Relaxed structures from a DFT study of N on O's site near the interface of SiO2 on Si(001)

They can include metastable forms and reference structures, such as a clean host or a free molecule. Learned potentials proposed many of the starting structures, and made any amorphous part.

A periodic cell (H6NO85Si166, charge +1), relaxed in r2SCAN:
258
Lattice="12.1738 0 0 0 12.1738 0 -0.3008 0.1299 29.8115" pbc="T T T"
O 0.967 8.315 0.031
Si 9.53 11.277 0.009
O 5.983 6.061 0.124
O 3.815 1.393 0.266
Si 2.462 8.953 0.38
Si 2.262 0.938 0.535
O 10.455 9.987 0.46
Si 4.491 5.547 0.621
Si 11.719 7.669 0.623
Si 7.235 10.594 0.582
Si 5.312 1.92 0.693
Si 11.888 3.9 0.717
Si 7.48 6.614 0.668
Si 9.541 3.213 0.876
O 10.055 0.122 1.2
Si 2.329 10.986 1.711
Si 3.531 7.344 1.836
Si 6.149 0.05 1.906
Si 7.207 8.615 1.911
Si 10.897 9.433 1.938
Si 1.103 2.452 1.971
Si 8.426 4.932 2.026
Si 12.103 5.854 2.008
Si 4.827 3.737 2.088
Si 9.701 1.331 2.222
Si 4.201 11.562 3.133
Si 5.347 8.009 3.23
Si 0.517 10.405 3.164
Si 2.927 3.135 3.317
Si 1.771 6.642 3.255
Si 9.031 9.084 3.329
Si 7.813 0.682 3.425
Si 6.655 4.281 3.415
Si 10.241 5.543 3.391
Si 11.579 1.809 3.481
Si 3.563 1.211 4.575
Si 1.137 8.552 4.565
Si 4.764 9.802 4.633
Si 10.88 3.691 4.733
Si 2.363 4.912 4.736
Si 5.995 6.177 4.652
Si 8.449 10.96 4.678
Si -0.043 12.113 4.729
Si 7.217 2.47 4.793
Si 9.65 7.341 4.767
Si 1.788 0.604 6.022
Si 5.343 1.836 6.029
Si 4.206 5.523 6.044
Si 11.523 7.968 6.023
Si 2.945 9.159 5.98
Si 6.603 10.367 6.014
Si 9.062 3.072 6.094
Si 0.527 4.315 6.069
Si 7.805 6.732 6.067
Si 10.266 11.557 6.051
Si 9.674 1.228 7.414
Si 1.147 2.45 7.381
Si 4.779 3.672 7.398
Si 8.427 4.903 7.431
Si -0.071 6.144 7.414
Si 3.573 7.352 7.39
Si 7.207 8.559 7.421
Si 10.885 9.757 7.427
Si 2.368 10.966 7.396
Si 5.993 12.195 7.391
Si 7.825 0.637 8.746
Si 11.497 1.858 8.755
Si 2.961 3.073 8.752
Si 6.601 4.272 8.772
Si 10.272 5.52 8.762
Si 1.76 6.729 8.761
Si 5.394 7.935 8.778
Si 9.046 9.146 8.779
Si 0.535 10.395 8.766
Si 4.178 11.576 8.759
Si -0.069 0.053 10.128
Si 3.567 1.245 10.11
Si 7.234 2.458 10.129
Si 10.899 3.692 10.12
Si 2.372 4.896 10.122
Si 5.987 6.092 10.147
Si 9.636 7.307 10.144
Si 1.129 8.551 10.104
Si 4.789 9.766 10.127
Si 8.439 10.997 10.113
Si 1.747 0.662 11.495
Si 5.394 1.847 11.462
Si 9.064 3.103 11.478
Si 0.57 4.276 11.484
Si 4.173 5.491 11.532
Si 7.817 6.68 11.521
Si 11.481 7.927 11.466
Si 2.95 9.139 11.457
Si 6.611 10.398 11.474
Si 10.26 11.63 11.465
Si 9.682 1.298 12.834
Si -0.032 6.104 12.816
Si 7.187 8.549 12.799
Si 10.834 9.768 12.772
Si 2.336 10.963 12.782
Si 5.998 12.225 12.843
Si 1.19 2.484 12.905
Si 4.808 3.638 12.867
Si 8.444 4.865 12.928
Si 3.535 7.345 12.861
Si 8.992 9.202 14.133
Si 0.497 10.327 14.103
Si 4.14 11.554 14.148
Si 7.831 0.751 14.174
Si 11.497 1.908 14.222
Si 10.359 5.513 14.197
Si 5.374 7.979 14.185
Si 3.052 3.01 14.304
Si 6.583 4.226 14.296
Si 1.74 6.694 14.264
Si 9.724 7.405 15.44
Si 8.368 11.067 15.447
Si -0.101 12.159 15.427
Si 5.976 6.163 15.505
Si 3.595 1.101 15.646
Si 10.926 3.718 15.648
Si 2.511 4.892 15.616
Si 1.052 8.545 15.562
Si 4.776 9.786 15.564
Si 7.153 2.392 15.765
Si 7.947 6.597 16.672
Si 10.278 11.449 16.736
Si 1.77 0.109 16.825
Si 2.829 9.353 16.84
Si 6.443 10.932 16.802
Si 8.896 3.555 16.907
Si 0.683 4.335 16.943
Si 11.252 8.468 16.908
Si 5.542 1.054 17.02
Si 4.31 5.572 17.041
O 8.29 5.066 17.13
O 10.738 9.966 17.256
O 2.316 10.822 17.329
O 0.407 5.799 17.6
H 4.8 4.338 17.724
H 10.032 0.161 17.904
O 7.856 7.634 17.921
O 1.245 0.772 18.211
O 1.029 3.356 18.197
O 3.067 8.418 18.172
O 6.899 10.164 18.188
O 9.246 3.111 18.44
O 11.354 7.855 18.411
Si 4.147 7.303 18.68
Si 7.037 8.681 18.839
Si 11.719 6.351 18.856
O 10.373 5.48 18.968
O 5.541 8.084 18.957
Si 1.575 2.102 19.059
Si 4.598 1.357 19.217
O 3.188 2.199 19.215
Si 9.681 4.166 19.61
O 4.323 12.023 19.788
O 5.594 2.166 20.199
O 0.427 6.325 20.183
O 3.721 6.724 20.152
O 7.84 8.81 20.225
O 8.404 4.659 20.433
O 0.794 1.996 20.466
O 10.79 3.456 20.503
H 2.145 10.989 20.576
O 6.066 5.716 20.803
O 7.973 1.455 20.998
Si 3.466 11.393 21.049
O 10.579 0.894 21.051
H 2.421 7.946 21.122
O 8.735 11.144 21.097
Si 11.53 2.206 21.185
Si 4.713 6.365 21.414
Si 6.551 2.027 21.502
Si 7.273 4.927 21.535
Si 8.141 9.709 21.545
Si 9.107 0.458 21.591
Si 0.543 6.929 21.68
O 4.228 10.119 21.688
O 1.723 8.026 21.779
O 6.753 3.509 22.12
O 11.323 7.637 22.062
O 3.337 0.379 22.172
O 5.082 7.719 22.198
O 4.001 5.263 22.347
O 6.74 9.841 22.326
O 9.218 9.045 22.524
O 5.856 1.068 22.617
O 0.784 5.652 22.642
Si 5.254 9.277 22.602
O 11.742 2.615 22.731
O 7.775 5.845 22.769
O 9.032 0.605 23.189
Si 4.33 1.144 23.192
O 3.912 2.699 23.156
O 9.966 4.57 23.2
Si 10.404 8.235 23.238
Si 3.877 4.237 23.596
Si 10.977 3.493 23.863
Si 8.955 5.65 23.863
O 9.74 7.035 24.108
Si 1.067 5.283 24.183
O 11.312 9.132 24.238
O 4.992 9.437 24.198
O 2.454 4.488 24.306
O 11.191 0.211 24.534
Si 9.751 0.948 24.592
O 4.205 0.45 24.655
O -0.097 4.296 24.736
O 5.043 4.516 24.691
O 10.066 2.529 24.77
O 1.636 12.041 24.942
O 1.119 6.643 25.037
O 4.81 7.061 25.142
O 8.379 5.111 25.264
Si 5.444 8.517 25.461
O 7.062 8.488 25.628
Si 0.165 12.16 25.629
Si 3.038 0.112 25.727
O 8.802 0.489 25.768
Si 11.174 9.377 25.848
Si 4.949 5.628 25.865
O 9.58 9.415 26.072
O -0.211 10.725 26.313
Si 1.095 7.365 26.478
O 2.245 8.504 26.497
O 0.284 1.326 26.584
Si 8.073 9.292 26.632
O 2.889 1.397 26.719
Si 7.744 5.056 26.74
O 11.845 8.121 26.656
O 3.252 11.006 26.69
O 3.675 5.264 26.777
O 6.279 5.738 26.767
O 7.428 10.746 26.84
O 4.798 8.989 26.878
O 7.453 3.539 27.182
Si 3.298 9.487 27.222
Si 8.282 12.11 27.203
Si 1.539 1.934 27.44
O 1.741 3.553 27.62
O 1.373 6.208 27.606
O 7.156 1.01 27.737
Si 2.468 5.009 27.803
O 8.736 5.842 27.766
O 8.191 8.455 28.021
N 9.476 11.862 28.293
Si 7.253 2.472 28.37
Si 8.743 7.135 28.768
O 2.992 9.403 28.827
O 1.279 1.232 28.89
H -0.142 4.273 29.135
O 5.872 2.643 29.248
H 6.063 10.485 29.212
O 8.518 2.75 29.349
O 3.152 5.153 29.281
O 10.275 7.368 29.334

A periodic cell (H6NO85Si166, charge +2, net moment 1 μB), relaxed in r2SCAN:
258
Lattice="12.1738 0 0 0 12.1738 0 -0.3008 0.1299 29.8115" pbc="T T T"
O 0.965 8.318 0.03
Si 9.521 11.268 0.021
O 5.98 6.06 0.119
O 3.816 1.395 0.264
Si 2.461 8.954 0.371
Si 2.262 0.941 0.524
O 10.441 9.981 0.481
Si 4.487 5.548 0.61
Si 11.719 7.666 0.612
Si 7.218 10.589 0.577
Si 5.312 1.927 0.682
Si 11.887 3.904 0.706
Si 7.478 6.613 0.657
Si 9.541 3.215 0.867
O 10.048 0.132 1.188
Si 2.33 10.987 1.709
Si 3.531 7.345 1.833
Si 6.149 0.059 1.9
Si 7.208 8.61 1.906
Si 1.102 2.457 1.966
Si 8.425 4.932 2.018
Si 12.103 5.854 2.009
Si 10.899 9.424 1.951
Si 4.827 3.74 2.085
Si 9.701 1.336 2.219
Si 4.202 11.562 3.13
Si 5.346 8.009 3.227
Si 0.522 10.401 3.163
Si 2.929 3.134 3.31
Si 1.772 6.641 3.25
Si 9.027 9.074 3.332
Si 7.814 0.683 3.421
Si 6.656 4.281 3.408
Si 10.239 5.539 3.387
Si 11.582 1.807 3.475
Si 3.564 1.212 4.574
Si 5.997 6.175 4.649
Si 1.138 8.548 4.567
Si 4.763 9.802 4.629
Si 10.882 3.687 4.729
Si 2.363 4.91 4.733
Si 8.448 10.958 4.675
Si -0.045 12.109 4.727
Si 7.217 2.469 4.79
Si 9.649 7.334 4.768
Si 1.786 0.604 6.018
Si 5.344 1.837 6.026
Si 4.207 5.523 6.039
Si 11.521 7.965 6.022
Si 2.944 9.157 5.98
Si 6.6 10.367 6.012
Si 10.263 11.556 6.048
Si 9.063 3.071 6.091
Si 0.528 4.314 6.066
Si 7.803 6.729 6.068
Si 9.672 1.226 7.412
Si 1.148 2.449 7.38
Si 4.78 3.671 7.395
Si 8.429 4.901 7.429
Si -0.07 6.143 7.412
Si 3.574 7.351 7.386
Si 7.206 8.558 7.418
Si 10.882 9.754 7.425
Si 2.365 10.965 7.394
Si 5.992 12.194 7.389
Si 7.823 0.637 8.744
Si 2.963 3.074 8.749
Si 11.497 1.858 8.752
Si 6.604 4.271 8.77
Si 10.274 5.52 8.761
Si 1.762 6.729 8.759
Si 5.392 7.935 8.778
Si 9.042 9.146 8.778
Si 0.529 10.394 8.764
Si 4.174 11.576 8.757
Si -0.073 0.052 10.126
Si 3.566 1.244 10.109
Si 7.235 2.457 10.127
Si 10.902 3.692 10.119
Si 2.376 4.897 10.119
Si 5.99 6.092 10.143
Si 9.636 7.306 10.14
Si 1.128 8.55 10.1
Si 4.786 9.765 10.125
Si 8.435 10.997 10.111
Si 1.744 0.663 11.494
Si 5.395 1.847 11.461
Si 9.067 3.102 11.476
Si 0.575 4.276 11.485
Si 4.177 5.492 11.533
Si 7.819 6.68 11.523
Si 11.478 7.927 11.467
Si 2.945 9.14 11.459
Si 6.606 10.398 11.476
Si 10.255 11.633 11.465
Si 9.681 1.3 12.835
Si -0.026 6.106 12.813
Si 7.184 8.55 12.796
Si 10.83 9.77 12.767
Si 2.332 10.964 12.782
Si 5.995 12.225 12.844
Si 1.192 2.484 12.906
Si 4.811 3.638 12.866
Si 8.448 4.864 12.925
Si 3.537 7.345 12.858
Si 8.989 9.206 14.138
Si 0.488 10.332 14.108
Si 7.828 0.751 14.175
Si 11.498 1.91 14.224
Si 10.364 5.51 14.205
Si 5.374 7.981 14.193
Si 4.135 11.556 14.151
Si 3.056 3.011 14.309
Si 6.59 4.225 14.301
Si 1.742 6.693 14.272
Si 9.729 7.408 15.433
Si -0.107 12.162 15.433
Si 5.978 6.161 15.502
Si 8.363 11.069 15.45
Si 2.522 4.895 15.621
Si 1.047 8.546 15.558
Si 4.771 9.789 15.566
Si 3.595 1.102 15.65
Si 10.935 3.718 15.651
Si 7.154 2.39 15.77
Si 7.952 6.599 16.684
Si 10.271 11.455 16.747
Si 1.767 0.112 16.833
Si 6.439 10.937 16.813
Si 8.902 3.555 16.916
Si 11.247 8.473 16.924
Si 2.823 9.354 16.853
Si 5.541 1.057 17.031
Si 0.69 4.341 16.956
O 8.299 5.069 17.125
Si 4.32 5.573 17.054
O 10.734 9.97 17.261
O 2.307 10.822 17.335
O 0.41 5.809 17.599
H 4.811 4.335 17.728
H 10.022 0.164 17.915
O 7.857 7.639 17.923
O 1.242 0.782 18.212
O 1.033 3.365 18.208
O 3.063 8.414 18.175
O 6.901 10.167 18.191
O 9.251 3.112 18.444
O 11.351 7.856 18.419
Si 4.148 7.305 18.691
Si 7.038 8.685 18.848
Si 11.724 6.351 18.864
O 10.381 5.475 18.967
O 5.541 8.089 18.954
Si 1.577 2.106 19.07
Si 4.597 1.357 19.229
O 3.19 2.201 19.216
Si 9.687 4.166 19.618
O 4.32 12.021 19.788
O 5.596 2.167 20.203
O 0.438 6.329 20.185
O 3.723 6.724 20.158
O 7.842 8.811 20.229
O 8.406 4.664 20.429
O 0.797 1.996 20.474
O 10.795 3.456 20.509
H 2.143 10.988 20.579
O 6.066 5.714 20.802
O 7.976 1.456 20.996
O 10.581 0.894 21.055
H 2.429 7.955 21.141
O 8.736 11.145 21.099
Si 3.465 11.389 21.052
Si 11.533 2.205 21.194
Si 4.716 6.362 21.421
Si 6.556 2.029 21.507
Si 7.276 4.929 21.535
Si 9.108 0.459 21.593
Si 8.142 9.711 21.552
Si 0.548 6.932 21.686
O 4.228 10.112 21.683
O 1.724 8.031 21.791
O 6.759 3.51 22.122
O 11.324 7.637 22.059
O 3.343 0.376 22.174
O 5.087 7.717 22.2
O 6.74 9.842 22.329
O 4.002 5.26 22.351
O 9.22 9.046 22.528
O 5.861 1.069 22.621
O 0.787 5.652 22.643
Si 5.255 9.276 22.603
O 11.745 2.616 22.738
O 7.779 5.851 22.764
O 9.028 0.609 23.192
Si 4.333 1.143 23.194
O 3.911 2.696 23.155
O 9.966 4.57 23.198
Si 10.408 8.235 23.237
Si 3.876 4.233 23.599
Si 10.978 3.496 23.866
Si 8.958 5.653 23.859
O 9.746 7.035 24.109
Si 1.068 5.284 24.184
O 11.316 9.133 24.237
O 4.99 9.435 24.198
O 2.454 4.487 24.31
O 11.194 0.212 24.525
Si 9.755 0.952 24.588
O 4.209 0.45 24.657
O -0.098 4.301 24.74
O 5.043 4.509 24.694
O 10.068 2.531 24.774
O 1.639 12.038 24.941
O 1.12 6.646 25.037
O 4.808 7.055 25.142
O 8.378 5.113 25.259
Si 5.442 8.511 25.458
O 7.061 8.477 25.623
Si 0.167 12.159 25.621
Si 3.04 0.112 25.726
O 8.815 0.491 25.773
Si 11.173 9.378 25.845
Si 4.948 5.623 25.865
O 9.577 9.417 26.068
O -0.217 10.729 26.313
Si 1.093 7.368 26.476
O 2.243 8.507 26.499
O 0.281 1.325 26.579
Si 8.07 9.288 26.62
O 2.888 1.398 26.717
Si 7.746 5.057 26.733
O 11.843 8.124 26.657
O 3.256 11.008 26.694
O 3.675 5.262 26.78
O 6.277 5.731 26.77
O 7.416 10.742 26.823
O 4.799 8.986 26.876
O 7.466 3.537 27.179
Si 3.3 9.488 27.217
Si 8.264 12.103 27.187
Si 1.536 1.936 27.431
O 1.735 3.554 27.619
O 1.37 6.211 27.607
O 7.151 1.008 27.733
Si 2.463 5.01 27.798
O 8.737 5.843 27.761
O 8.188 8.461 28.018
N 9.442 11.821 28.292
Si 7.254 2.471 28.362
Si 8.741 7.137 28.756
O 2.996 9.405 28.826
O 1.275 1.234 28.885
H -0.137 4.275 29.127
O 5.874 2.649 29.241
H 6.062 10.483 29.196
O 8.52 2.733 29.349
O 3.143 5.151 29.282
O 10.272 7.371 29.33

A periodic cell (H6NO85Si166, charge +1), relaxed in r2SCAN:
258
Lattice="12.1738 0 0 0 12.1738 0 -0.3008 0.1299 29.8115" pbc="T T T"
O 0.974 8.314 0.005
O 5.981 6.059 0.113
Si 9.572 11.309 0.13
O 3.828 1.376 0.226
Si 2.469 8.94 0.399
Si 2.271 0.916 0.549
O 10.594 10.115 0.484
Si 4.485 5.542 0.639
Si 11.743 7.653 0.64
Si 5.292 1.956 0.685
Si 11.925 3.899 0.735
Si 7.482 6.571 0.66
Si 9.58 3.284 0.909
Si 7.376 10.63 0.944
O 10.055 0.316 1.105
Si 2.336 10.973 1.684
Si 3.523 7.332 1.824
Si 6.096 0.098 1.936
Si 7.2 8.534 1.94
Si 10.985 9.424 1.948
Si 1.133 2.433 1.959
Si 12.121 5.852 1.992
Si 4.827 3.74 2.088
Si 8.427 4.953 2.058
Si 9.726 1.427 2.269
Si 0.558 10.418 3.203
Si 4.17 11.55 3.167
Si 2.928 3.141 3.33
Si 1.776 6.64 3.272
Si 5.312 8.006 3.258
Si 9.075 9.147 3.317
Si 7.861 0.685 3.446
Si 6.65 4.286 3.424
Si 10.265 5.56 3.395
Si 11.627 1.818 3.504
Si 3.554 1.223 4.578
Si 1.151 8.547 4.568
Si 4.764 9.804 4.65
Si 10.896 3.704 4.73
Si 2.376 4.921 4.737
Si 6.001 6.18 4.657
Si 8.456 10.968 4.701
Si -0.031 12.116 4.747
Si 7.203 2.482 4.796
Si 9.655 7.35 4.756
Si 1.795 0.612 6.043
Si 5.339 1.831 6.037
Si 11.528 7.988 6.025
Si 2.947 9.155 6.001
Si 6.603 10.368 6.033
Si 9.077 3.069 6.087
Si 0.54 4.322 6.077
Si 4.209 5.533 6.057
Si 7.808 6.747 6.066
Si 10.28 11.565 6.074
Si 9.678 1.235 7.419
Si 1.155 2.461 7.388
Si 4.788 3.679 7.396
Si 8.433 4.907 7.418
Si -0.071 6.149 7.409
Si 3.581 7.355 7.403
Si 7.215 8.562 7.43
Si 10.889 9.759 7.44
Si 2.371 10.968 7.404
Si 5.997 12.197 7.399
Si 7.831 0.643 8.754
Si 11.505 1.864 8.762
Si 2.968 3.084 8.758
Si 6.608 4.278 8.773
Si 10.274 5.524 8.761
Si 1.758 6.739 8.767
Si 5.399 7.942 8.791
Si 9.051 9.149 8.792
Si 0.542 10.398 8.778
Si 4.184 11.576 8.77
Si -0.068 0.058 10.135
Si 3.571 1.252 10.11
Si 7.24 2.465 10.131
Si 10.904 3.698 10.123
Si 2.377 4.905 10.127
Si 1.131 8.556 10.116
Si 4.795 9.77 10.139
Si 8.442 11.003 10.121
Si 5.995 6.096 10.153
Si 9.639 7.307 10.151
Si 1.754 0.666 11.498
Si 5.399 1.851 11.466
Si 9.069 3.108 11.484
Si 0.573 4.283 11.488
Si 4.175 5.5 11.538
Si 7.821 6.683 11.529
Si 11.483 7.929 11.473
Si 2.957 9.142 11.465
Si 6.618 10.402 11.485
Si 10.265 11.632 11.475
Si 9.685 1.304 12.843
Si -0.028 6.107 12.827
Si 7.194 8.554 12.809
Si 10.834 9.77 12.784
Si 2.34 10.967 12.788
Si 6.002 0.057 12.851
Si 1.192 2.488 12.907
Si 4.811 3.641 12.87
Si 8.452 4.868 12.937
Si 3.538 7.351 12.875
Si 8.995 9.204 14.142
Si 0.504 10.328 14.103
Si 7.835 0.755 14.186
Si 11.503 1.912 14.23
Si 10.361 5.519 14.205
Si 5.38 7.983 14.188
Si 4.145 11.556 14.156
Si 3.052 3.015 14.306
Si 6.587 4.226 14.298
Si 1.74 6.7 14.27
Si -0.097 12.158 15.43
Si 5.983 6.163 15.505
Si 9.726 7.408 15.457
Si 8.371 11.07 15.46
Si 2.506 4.894 15.621
Si 1.055 8.552 15.575
Si 4.778 9.785 15.576
Si 3.592 1.106 15.651
Si 10.933 3.724 15.656
Si 7.162 2.4 15.778
Si 7.947 6.595 16.669
Si 10.284 11.45 16.739
Si 1.772 0.105 16.827
Si 2.831 9.355 16.843
Si 6.444 10.931 16.807
Si 8.908 3.566 16.917
Si 11.257 8.473 16.907
Si 5.545 1.055 17.018
Si 0.686 4.337 16.957
Si 4.309 5.575 17.027
O 8.311 5.077 17.161
O 10.741 9.97 17.272
O 2.324 10.825 17.346
O 0.419 5.792 17.637
H 4.796 4.348 17.727
H 10.042 0.168 17.904
O 7.839 7.634 17.919
O 1.242 0.764 18.219
O 1.029 3.353 18.215
O 3.055 8.422 18.186
O 6.885 10.164 18.205
O 11.366 7.867 18.419
O 9.274 3.127 18.453
Si 4.131 7.291 18.67
Si 7.015 8.673 18.834
Si 11.743 6.375 18.882
O 5.522 8.078 18.976
Si 1.571 2.092 19.064
O 10.405 5.501 19.053
Si 4.603 1.354 19.212
O 3.183 2.179 19.244
Si 9.689 4.175 19.631
O 4.342 12.018 19.806
O 3.713 6.66 20.117
O 5.589 2.161 20.213
O 0.479 6.407 20.2
O 7.821 8.787 20.226
O 0.784 1.979 20.475
O 10.77 3.44 20.545
O 8.399 4.652 20.451
H 2.144 10.992 20.564
O 6.049 5.694 20.823
O 7.967 1.444 21.024
Si 3.471 11.387 21.041
O 10.573 0.87 21.084
O 8.716 11.123 21.102
Si 11.525 2.188 21.195
H 2.114 8.511 21.346
Si 4.673 6.34 21.393
Si 6.542 2.024 21.512
Si 7.262 4.918 21.543
Si 8.112 9.688 21.537
Si 9.094 0.433 21.593
Si 0.563 6.921 21.724
O 4.18 10.082 21.687
O 1.833 7.878 22.01
O 6.753 3.499 22.143
O 11.341 7.667 22.06
O 3.33 0.346 22.19
O 5.062 7.688 22.191
O 3.977 5.236 22.346
O 6.708 9.827 22.319
O 9.187 9.028 22.531
O 5.848 1.065 22.635
Si 5.227 9.241 22.584
O 0.722 5.622 22.67
O 11.742 2.587 22.751
O 7.773 5.835 22.782
O 9.011 0.548 23.206
Si 4.32 1.127 23.198
O 3.876 2.672 23.173
O 9.966 4.552 23.211
Si 10.391 8.232 23.225
Si 3.855 4.218 23.593
Si 10.974 3.473 23.869
Si 8.958 5.639 23.863
O 9.753 7.023 24.106
Si 1.045 5.26 24.204
O 11.269 9.152 24.244
O 4.97 9.404 24.188
O 2.439 4.48 24.318
O 11.221 0.202 24.502
Si 9.775 0.922 24.563
O 4.207 0.427 24.665
O 5.027 4.478 24.692
O 10.05 2.499 24.769
O -0.109 4.263 24.767
O 1.642 11.976 24.963
O 1.091 6.628 25.051
O 4.82 7.021 25.146
O 8.396 5.101 25.273
Si 5.423 8.488 25.447
O 7.049 8.487 25.617
Si 0.174 12.15 25.619
Si 3.048 12.257 25.74
O 8.885 0.421 25.794
Si 11.151 9.363 25.85
Si 4.945 5.586 25.868
O 9.56 9.432 26.127
O 11.876 10.752 26.352
Si 1.091 7.352 26.489
O 2.234 8.499 26.505
O 0.278 1.301 26.59
Si 8.044 9.25 26.647
O 2.879 1.377 26.714
Si 7.759 5.03 26.744
O 11.84 8.126 26.657
O 3.272 10.987 26.712
O 3.667 5.245 26.782
O 6.279 5.676 26.77
O 4.798 8.962 26.872
O 7.409 10.72 26.909
O 7.506 3.496 27.186
Si 3.302 9.463 27.24
Si 8.26 12.08 27.171
Si 1.54 1.915 27.456
O 1.74 3.534 27.626
O 1.368 6.194 27.612
Si 2.466 4.994 27.818
O 8.737 5.831 27.772
O 7.262 0.976 27.851
O 8.156 8.43 28.037
H 10.388 11.472 27.951
N 9.486 11.776 28.304
Si 7.299 2.487 28.42
Si 8.748 7.117 28.786
O 3.017 9.38 28.839
O 1.277 1.196 28.892
H -0.153 4.274 29.138
O 5.893 2.633 29.238
O 3.154 5.137 29.286
O 10.266 7.412 29.338
O 8.557 2.761 29.392
